Computed values

Pb(111) on Al-ended LiAlO2(101) (γ-LiAlO2 structure)
functional: r2SCAN+rVV10
separation between the metal and substrate slabs: 1.86 Å

tetragonal Ga2Te5(100)/monoclinic NdNbO4(22-1)
functional: r2SCAN+rVV10
work of separation (WoS): 0.533 J/m2
shortest nearest-neighbor distance across the interface: 2.77 Å
interface dipole potential: -0.195 eV

monoclinic Ta6S(001)/tetragonal TiAl(101)
functional: r2SCAN+rVV10
work of separation (WoS): 4.18 J/m2
shortest nearest-neighbor distance across the interface: 2.58 Å
contact potential difference V_CPD: -0.684 eV

L10 MnPt(001)/tetragonal Ba2ZrO4(001)
functional: r2SCAN+rVV10
shortest nearest-neighbor distance across the interface: 3.25 Å
interface dipole potential: 1.82 eV

trigonal CaSb2O6(10-11)/hexagonal BeO(10-10) interface
functional: r2SCAN+rVV10 with HSE06 band edges
ΔE_v (film relative to the substrate): -0.111 eV
ΔE_c (film relative to the substrate): -4.90 eV

cubic NaCl(100)/rhombohedral BaTiO3(11-20) interface
functional: r2SCAN+rVV10 with HSE06 band edges
ΔE_v (film relative to the substrate): -0.565 eV
ΔE_c (film relative to the substrate): 2.45 eV

monoclinic NbSb2(20-1) on a monoclinic Sb2AsS2(20-1) substrate
functional: r2SCAN+rVV10 with HSE06 band edges
remark: this method failed a lab check: a barrier's change between two metals on one substrate
Φ_Bn: 0.574 eV
Φ_Bp: 0.0321 eV

Ga in Al at 650 K
functional: DFT-r2SCAN
free energy of grain boundary segregation: -0.240 eV
strongest segregation energy: -0.300 eV
volume increase per atom of solute in solid solution: 0.991 Å3